{"formula": "tetragonal Ag2FeMn2", "sg": "P4/nmm", "xc": "r²SCAN, from the Fermi surface", "average plasma frequency [eV]": 3.73}
{"formula": "cubic ordered K0.75Na2.25Bi", "sg": "Pm-3m", "xc": "a learned potential, Reuss's bound at 300 K, on a structure that the potential relaxed and DFT didn't", "MLFF Reuss bound on the bulk modulus at room temperature [GPa]": 16.7}
{"formula": "trigonal BrCsK8 (10-10) surface", "sg": "P3m1", "xc": "r²SCAN+rVV10", "E_surf [J/m²]": 0.14}
{"formula": "monoclinic HgTe3", "sg": "C2", "xc": "DFT-r2SCAN", "mass density [g/cm3]": 7.09, "decomposition energy ΔE_d (compound minus competing phases) [meV/atom]": 31, "crystal binding energy relative to isolated atoms [eV/atom]": 1.89}
{"formula": "rhombohedral C2MoSc", "sg": "R-3m", "xc": "DFT-PBEsol", "formation energy per atom [eV/atom]": -0.43}
{"formula": "Na2AgPO4", "sg": "Pmn21", "xc": "DFT-HSE06", "calculated minimum direct band gap [eV]": 4.12, "mass density [g/cm3]": 3.71, "decomposition energy ΔE_d (compound minus competing phases) [meV/atom]": -3}
{"formula": "orthorhombic Pd2S3", "sg": "Pmmn", "xc": "r²SCAN+rVV10", "mass density [g/cm3]": 4.84, "decomposition energy ΔE_d (compound minus competing phases) [meV/atom]": 85, "crystal binding energy relative to isolated atoms [eV/atom]": 3.93}
{"formula": "fluorite-type copper dialuminide", "case": "spin-orbit: if heavy", "xc": "linear response in r²SCAN", "dimensionless e-ph coupling constant": 0.27}
{"formula": "tetragonal NbSiTe", "sg": "P4/nmm", "case": "spin-orbit: if heavy", "xc": "the bands' velocities (r²SCAN, with PBEsol's spin-orbit correction)", "plasma frequency ω_p (r²SCAN, with any spin-orbit correction) [eV]": 3.42}
{"formula": "SnGeSi2", "sg": "I-42d", "xc": "DFT-r2SCAN", "bulk modulus [GPa]": 73}
{"formula": "ZnBe4Te5", "sg": "I-4", "xc": "DFT-r2SCAN", "magnetization M [μB per atom]": 0.00}
{"formula": "tetragonal Br4Cl6Cs4Mg3", "sg": "I4/mmm", "xc": "DFT-r2SCAN", "bulk modulus [GPa]": 25}
{"formula": "Al5Nb3O12", "sg": "P-3c1", "xc": "an independent-particle absorption spectrum (r²SCAN+rVV10, shifted to HSE06's gap)", "calculated absorption onset offset E_onset − E_g [eV]": 0.09, "birefringence at a wavelength of 589 nm": 0.831, "refractive index at 589 nm": 2.59}
{"formula": "Mg4BeSe5", "sg": "I-4", "xc": "r²SCAN+rVV10", "magnetization M [μB per atom]": 0.00}
{"formula": "orthorhombic B2NiTa (013) surface", "sg": "Pnma", "case": "nonmagnetic calculation", "xc": "DFT-PBEsol", "electron work function [eV]": 4.90}
{"formula": "Pt2GaSbS2", "sg": "P21", "case": "gap: G0W0, wavelength: 248, thickness: 500", "xc": "G0W0@r²SCAN", "calculated G0W0 band gap to which the spectrum is shifted [eV]": 0.42}